We ran DFT-PBE on a Co_Pt center (next to 1 Al, 3 P and 4 Ti) in Ti₂Pt₂AlP (space group No. 160) (1 of 8 replaced) (remark: doubtful: the moment doesn't fit the electron count, so bands are partly filled on this k-mesh) and found that its net spin magnetization integrated over the cell is 0.778 μ_B and its largest local magnetic moment (spin contribution) is 0.111 μ_B.
When Al₃As₂Sb(11-20) surface (space group No. 156) (thickness t = 6.3 Å) is calculated with DFT-PBE, the γ_surf is 0.63 J/m^2.
We ran DFT-PBEsol on MnFe₅(100) surface (space group No. 10) (thickness t = 4.8 Å) and found that its electronic density of states near the Fermi level (within about 0.2 eV) is 1.039 states/eV per atom, its DOS spin polarization near EF is -10.72 % and its largest local magnetic moment (spin contribution) is 2.633 μ_B.
We ran DFT-PBEsol on Sc₃RuC₄(100) surface (space group No. 71) (thickness t = 4.9 Å) and found that its average nearest-neighbor distance is 1.833 angstrom, its film thickness (nucleus to nucleus) is 3.193 angstrom and its shortest nearest-neighbor distance is 1.352 angstrom.
When In₂PAs (space group No. 1) is calculated with PET-OMAD-S+D3(BJ) (machine-learned potential), the average volume per atom is 26.0 Å^3/atom.
When the (010) surface of TiTaAl4 (space group Amm2) (5.8 Å film) is calculated with DFT (LDA), the γ_surf is 2.04 J/m^2.
When a V_Si⁰ center in WGeSi (space group No. 107) (27-atom cell, μi = μi(pure element)) is calculated with MACE-MPA-0 (machine-learned potential), the defect formation energy is 1.27 eV.
When a freestanding sheet of BiSbSe₃ (space group No. 160) (layer count 2) is calculated with DFT-HSE06 (remark: doubtful), the ionization energy is 5.58 eV.
When β-germanium nitride(0001) surface (thickness t = 6.2 Å) is calculated with DFT-PBE, the ionization energy is 6.18 eV.
We ran DFT (LDA) on a V_In⁰ center (next to 1 In and 3 Se) in In₃GaSe₂S₂ (space group No. 156) (32-atom simulation cell) (remark: doubtful) and found that its net spin magnetization integrated over the cell is 0.000 μ_B and its largest local magnetic moment (spin contribution) is 0.000 μ_B.
When a sheet of FeNbO2Se2 (space group P2/m) (2 layers) is calculated with DFT (LDA), the electronic density of states near the Fermi level (within about 0.2 eV) is 0.678 states/eV per atom, the DOS spin polarization near EF is -37.59 % and the largest local magnetic moment (spin contribution) is 2.704 μ_B.
When MgSnSb₂ (space group No. 160) is calculated with DFT-PBE, the electronic density of states near the Fermi level (within about 0.4 eV) is 0.210 states/eV per atom.
When Mg substituting for Al in ScAlO3 (space group R3c) (1 in 8) is calculated with DFT-PBE, the substitution energy E_sub is 3.18 eV.
We ran DFT-PBE on cesium tin(IV) iodide double perovskite(111) surface (thickness t = 20.9 Å) and found that its ionization energy is 5.70 eV. When Cs2SnI6 (Fm-3m) is measured, the ionisation energy is 5.92 eV (approximate value, X-ray photoelectron spectroscopy).
When A7 antimony(10-11) surface (thickness t = 18.0 Å) is calculated with DFT-PBE, the γ_surf is 0.32 J/m^2.
We ran r2SCAN+D4 on a V_Si⁰ center (site 2 of 3) in Si₅C (space group No. 119) (54-atom simulation cell, Si-rich chemical potentials) and found that its defect formation energy is 1.30 eV.
When Zn substituting for Ga (site 1 of 6) in Ga6PAs5 (space group P3m1) (1 in 18) is calculated with DFT (LDA) (remark: doubtful: it includes the strain energy of another functional's geometry), the substitution energy E_sub is 0.65 eV.
We ran PET-OMat-S (machine-learned potential) on Mn₃Fe₄(0001) surface (space group No. 166) (thickness t = 5.6 Å) and found that its γ_surf is 2.42 J/m^2.
We ran DFT-PBE on Ga substituting for Sn in SnSi2O6 (space group C2) (1 in 4) and found that its cell parameter a is 9.325 angstrom, its b-axis length is 4.975 angstrom, its lattice parameter c is 5.735 angstrom, its mean distance between the dopant and its 4 nearest neighbours is 1.847 angstrom and its atomic volume change ΔΩ/Ω0 is -0.697 %.
When the (001) surface of fcc Ir (space group Fm-3m) (11.5 Å film) is calculated with DFT-r2SCAN, the γ_surf is 3.08 J/m^2.
When the (11-20) surface of HgCdSTe (space group P3m1) (8.7 Å film) is calculated with PET-OMat-S (machine-learned potential), the γ_surf is 0.09 J/m^2.
We ran DFT-HSE06 on CuPt-ordered InGaAs₂(11-20) surface (thickness t = 8.3 Å) and found that its ionization energy is 5.33 eV.
We ran SevenNet-l3i5 (machine-learned potential) on Si₃GeN₄O₂ (space group No. 1) and found that its ΔEf is -1.39 eV atom⁻¹.
When Zn substituting for Au (site 2 of 3) in Au5CuSn6 (space group R-3) (20% Zn) is calculated with LDA (VWN), the electronic density of states near the Fermi level (within about 0.4 eV) is 0.386 states/eV per atom.